{"formula": "CuNbF8(010) surface", "sg": "P2/c", "xc": "r²SCAN+rVV10", "electron affinity E_ea calculated with a semilocal XC functional [eV]": 8.46, "semilocal ionisation potential IP = E_vac − E_V [eV]": 10.27}
{"formula": "GdNb2O6(112) surface", "sg": "P-1", "xc": "r²SCAN+rVV10", "electron affinity E_ea calculated with a semilocal XC functional [eV]": 3.15, "semilocal ionisation potential IP = E_vac − E_V [eV]": 3.66}
{"formula": "CaHg2Cd2O4(OH)Cl", "sg": "C2/m", "case": "(100) surface", "xc": "r²SCAN+rVV10", "electron affinity E_ea calculated with a semilocal XC functional [eV]": 4.48, "semilocal ionisation potential IP = E_vac − E_V [eV]": 6.66}
{"formula": "Hg2(OH)F3·H2O(100) surface", "sg": "P21/m", "xc": "r²SCAN+rVV10", "remark": "from the mean of two faces 0.3 eV apart; about 0.5 eV more on a face of like energy; the crystal distorts in a learned potential", "electron affinity E_ea calculated with a semilocal XC functional [eV]": 5.35, "semilocal ionisation potential IP = E_vac − E_V [eV]": 7.40}
{"formula": "Li4Ho3ScTe8(0001) surface", "sg": "P-3m1", "xc": "r²SCAN+rVV10", "remark": "4f levels left out", "electron affinity E_ea calculated with a semilocal XC functional [eV]": 2.61, "semilocal ionisation potential IP = E_vac − E_V [eV]": 3.64}
{"formula": "Ge4Se7F2(010) surface", "sg": "C2221", "xc": "r²SCAN+rVV10", "electron affinity E_ea calculated with a semilocal XC functional [eV]": 5.46, "semilocal ionisation potential IP = E_vac − E_V [eV]": 7.44}
{"formula": "BiO(NO3)", "sg": "P21/c", "case": "(100) face", "xc": "r²SCAN+rVV10", "electron affinity E_ea calculated with a semilocal XC functional [eV]": 4.56, "semilocal ionisation potential IP = E_vac − E_V [eV]": 7.67}
{"formula": "PbCd7Cl12F6(0001) surface", "sg": "P312", "xc": "r²SCAN+rVV10", "electron affinity E_ea calculated with a semilocal XC functional [eV]": 6.04, "semilocal ionisation potential IP = E_vac − E_V [eV]": 8.21}